Calculated properties

crystal  theory  remark  D_0 [eV]
gas-phase bond fission of AsH₂(NH₂) yielding AsH(NH₂) + H  r2SCAN-D4//ωB97X-D3(BJ)  not checked against measurements  2.78